Simulation summary

formula; symmetry; case; method; calculated band gap [eV]
InAl₆P₇; R3m; uniaxially strained by -2% along [112̄0]; PBEsol; 0.70